First-principles data

N on O's site in amorphous In-Ga-Zn oxide (In:Ga:Zn = 1:1:4), at an O site originally bonded to Ga at 1.85 Å, Ga at 1.85 Å, Zn at 1.92 Å
functional: DD-PBE0
remark: a learned potential made the glass; not checked against measurements, and a related check on crystals missed; a single hole may be bound too weakly; one site in one model
transition level below conduction band (+1/0): 1.43 eV
transition level below conduction band (0/-1): 1.19 eV
transition level above valence band (+1/0): 1.86 eV
transition level above valence band (0/-1): 2.11 eV

O_i in low-density a-InGaZnO₄ (ρ = 5.53 g/cm³), peroxide-type site, coordination in charge state 0: O_a (Ga 1.91 Å, Zn 2.02 Å), O_b (Zn 1.90 Å, In 2.20 Å)
functional: hybrid DFT (HSE06)
remark: a learned potential made the glass; not checked against measurements, and a related check on crystals missed; the RPA puts such levels lower in energy; one site in one model
transition level below conduction band (0/-2): 1.22 eV

N on O's site in amorphous In-Ga-Zn oxide (In:Ga:Zn = 3:2:1), at an O site originally bonded to Ga at 1.85 Å, Ga at 1.97 Å, In at 2.25 Å, In at 2.63 Å
functional: HSE06 (relaxed in HSE06)
remark: a learned potential made the glass; not checked against measurements, and a related check on crystals missed; one site in one model; includes a lasting rearrangement of the glass
transition level below conduction band (0/-1): 1.35 eV
transition level above valence band (+1/-1): 1.27 eV
transition level above valence band (0/-1): 1.25 eV

oxygen vacancy in amorphous In–Ga–Zn–O (In:Ga:Zn = 2:1:1), model 4 (171 atoms/cell)
functional: hybrid DFT (HSE06)
remark: a learned potential made the glass; not checked against measurements; the RPA puts such levels lower in energy; corrected for the glass's own relaxation
transition level below conduction band (+2/0, between each charge's most stable site): -0.37 eV

Cl-for-O substitution in amorphous In-Zn oxide with 1 In to every 2 Zn, O site, originally CN = 3 with r(O–Zn) = 1.87, 1.89 Å and r(O–In) = 2.13 Å
functional: DD-PBE0
remark: a learned potential made the glass; not checked against measurements; one site in one model; includes a lasting rearrangement of the glass
transition level below conduction band (+1/-1): -0.71 eV

hydrogen interstitial (H_i) in amorphous Ga-Zn oxide with Ga:Zn = 1:5, model 1 (150 atoms/cell)
functional: hybrid DFT (HSE06)
remark: a learned potential made the glass; not checked against measurements; the RPA puts such levels lower in energy
transition level below conduction band (+1/-1, between each charge's most stable site, counting only the hydride at -1): -0.46 eV
transition level below conduction band (+1/-1, between each charge's most stable site): -0.37 eV

oxygen interstitial (O_i) in amorphous In-Ga oxide with In:Ga = 3:1, at a site where it rests at charge 0 as a peroxide ion, with O bonded to In at 2.16 Å, In at 2.25 Å, In at 2.45 Å, and O bonded to Ga at 2.01 Å, In at 2.10 Å
functional: DD-PBE0
remark: a learned potential made the glass; not checked against measurements, and a related check on crystals missed; one site in one model
transition level below conduction band (0/-2): 0.83 eV
transition level above valence band (0/-2): 2.14 eV

peroxide defect (q = +2) formed by hole self-trapping in amorphous In-Ga oxide with In:Ga = 1:5, on atoms up to a few Å from a valence-band-edge O atom initially bound to Ga at 1.82 and 2.07 Å and to In at 2.08 Å
functional: HSE06 (relaxed in HSE06)
remark: a learned potential made the glass; not checked against measurements, and a related check on crystals missed; one site in one model
transition level below conduction band (+2/0): 2.36 eV
transition level above valence band (+2/0): 0.87 eV

O₂_i molecule in a-In-Ga-Zn-O at an In:Ga:Zn atomic ratio of 4:1:1, adjacent to a void, where the charge 0 state is a triplet O₂ molecule with no metal bound to either O
functional: HSE06 (relaxed in HSE06)
remark: a learned potential made the glass; not checked against measurements, and a related check on crystals missed; one site in one model
transition level below conduction band (0/-2): 0.57 eV
transition level below conduction band (0/-1): 0.44 eV
transition level below conduction band (-1/-2): 0.69 eV

Cd-for-B substitution in a suspended h-BN monolayer
functional: dielectric-dependent range-separated hybrid r2SCAN
remark: the electrons may not be bound; the conduction band edge is a weakly bound state; such values missed their lab check
transition level below conduction band (-1/-2): 0.00 eV

interstitial H in amorphous In-Ga-Zn oxide (In:Ga:Zn = 10:1:1), 177-atom sample no. 7
functional: DFT (r2SCAN)
remark: a learned potential made the glass; not checked against measurements; the RPA puts such levels lower in energy
transition level below conduction band (+1/-1, between each charge's most stable site, counting only the hydride at -1): -1.21 eV

O interstitial in amorphous Ga₂O₃, at a site where it rests at charge 0 as a peroxide ion, with O bonded to Ga at 1.93 Å, Ga at 1.95 Å, and O bonded to Ga at 1.93 Å
functional: hybrid DFT (HSE06)
remark: a learned potential made the glass; not checked against measurements, and a related check on crystals missed; a single hole may be bound too weakly; one site in one model
transition level below conduction band (0/-1): 1.03 eV
transition level below conduction band (-1/-2): 1.45 eV
transition level above valence band (0/-1): 2.63 eV
transition level above valence band (-1/-2): 2.21 eV

peroxide defect (q = +2) formed by hole self-trapping in amorphous In-Ga oxide with In:Ga = 1:1, on atoms up to a few Å from a valence-band-edge O atom initially bound to Ga at 1.82 and 1.88 Å and to In at 2.26 Å
functional: DFT (r2SCAN)
remark: a learned potential made the glass; not checked against measurements, and a related check on crystals missed; one site in one model
transition level below conduction band (+2/0): 1.69 eV
transition level above valence band (+2/0): 0.06 eV

nitrogen incorporated in place of oxygen in an amorphous oxide of In, Ga and Zn in the atomic ratio 3:1:2, O site, defect-free cell: d(O–Ga) = 1.88 Å, d(O–Zn) = 1.98 Å, d(O–In) = 2.11, 2.27 Å
functional: hybrid DFT (HSE06)
remark: a learned potential made the glass; not checked against measurements, and a related check on crystals missed; a single hole may be bound too weakly; one site in one model; may include the glass's own relaxation; a lower form of another sort isn't counted
transition level below conduction band (+1/0): 0.40 eV
transition level below conduction band (0/-1): 1.41 eV
transition level above valence band (+1/0): 1.75 eV
transition level above valence band (0/-1): 0.74 eV

+2 charged peroxide defect (self-trapped holes) in amorphous indium gallium zinc oxide (In:Ga:Zn = 1:3:2), in a few-Å radius around an O site at the VB edge, original nearest neighbors Ga 1.91 Å, Zn 1.94 Å, In 2.02 Å
functional: DD-PBE0
remark: a learned potential made the glass; not checked against measurements, and a related check on crystals missed; one site in one model
transition level below conduction band (+2/0): 2.83 eV
transition level above valence band (+2/0): 1.07 eV

interstitial H in amorphous In-Ga-Zn oxide (In:Ga:Zn = 2:3:1), mean over samples
functional: HISS
remark: a learned potential made the glass; not checked against measurements
transition level below conduction band (+1/-1, between each charge's most stable site, counting only the hydride at -1): -0.45 eV

nitrogen incorporated in place of oxygen in an amorphous oxide of In, Ga and Zn in the atomic ratio 4:2:3, O site, d(In–O) = 2.07, 2.10, 2.17 Å in the defect-free cell
functional: HISS
remark: a learned potential made the glass; not checked against measurements, and a related check on crystals missed; a single hole may be bound too weakly; one site in one model
transition level below conduction band (+1/0): 1.04 eV
transition level below conduction band (0/-1): 0.51 eV
transition level above valence band (+1/0): 2.11 eV
transition level above valence band (0/-1): 2.64 eV

N-for-O substitution in amorphous In-Ga oxide with 1 In to every 2 Ga, on O site, pre-defect bond distances to Ga/In/In = 1.82/2.10/2.21 Å
functional: hybrid DFT (HSE06)
remark: a learned potential made the glass; not checked against measurements, and a related check on crystals missed; a single hole may be bound too weakly; one site in one model
transition level below conduction band (+1/0): 1.54 eV
transition level below conduction band (0/-1): 0.87 eV
transition level above valence band (+1/0): 1.26 eV
transition level above valence band (0/-1): 1.93 eV

F-for-O substitution in amorphous Ga-Zn oxide with 5 Ga to every 1 Zn, O site, d(Ga–O) = 1.85, 1.86, 1.96 Å in the defect-free cell
functional: DFT (r2SCAN)
remark: a learned potential made the glass; not checked against measurements; one site in one model; may include the glass's own relaxation
transition level below conduction band (+1/-1): -0.44 eV

interstitial H in amorphous Ga-Zn oxide (Ga:Zn = 2:1), mean over samples
functional: HISS
remark: a learned potential made the glass; not checked against measurements
transition level below conduction band (+1/-1, between each charge's most stable site, counting only the hydride at -1): 0.14 eV
transition level below conduction band (+1/-1, between each charge's most stable site): 0.21 eV

nitrogen incorporated in place of oxygen in an amorphous oxide of In, Ga and Zn in the atomic ratio 2:1:3, on O site, pre-defect bond distances to Zn/In/In = 1.89/2.05/2.12 Å
functional: hybrid DFT (HSE06)
remark: a learned potential made the glass; not checked against measurements, and a related check on crystals missed; the RPA puts such levels lower in energy; one site in one model
transition level below conduction band (+1/-1): 0.19 eV

+2 charged peroxide defect (self-trapped holes) in amorphous indium gallium zinc oxide (In:Ga:Zn = 1:1:2), on atoms up to a few Å from a valence-band-edge O atom initially bound to Zn at 1.82 and 1.91 Å and to In at 2.14 Å
functional: hybrid DFT (HSE06)
remark: a learned potential made the glass; not checked against measurements, and a related check on crystals missed; one site in one model
transition level below conduction band (+2/0): 1.80 eV
transition level above valence band (+2/0): 0.63 eV

an O vacancy in amorphous In-Ga-Zn oxide (In:Ga:Zn = 5:1:6), 162-atom sample no. 3
functional: hybrid DFT (HSE06)
remark: a learned potential made the glass; not checked against measurements; the RPA puts such levels lower in energy
transition level below conduction band (+2/0, between each charge's most stable site): -0.46 eV

fluorine incorporated in place of oxygen in an amorphous oxide of In, Ga and Zn in the atomic ratio 1:3:6, oxygen site, original nearest neighbors: Ga 1.93 Å, Zn 1.96 Å, Zn 1.99 Å, Zn 2.05 Å
functional: DFT (r2SCAN)
remark: a learned potential made the glass; not checked against measurements; one site in one model; in a larger cell the conduction band may take its electrons
transition level below conduction band (+1/-1): -1.03 eV